GaFe (space group Pm-3m, No. 221) | PET-OMat-S (machine-learned potential) | bulk elastic modulus 166 GPa